Calculated properties

cubic Cu1 Ni3 O1 (#221) | WC | density of states within about 0.4 eV of the Fermi level 1.152 states/eV per atom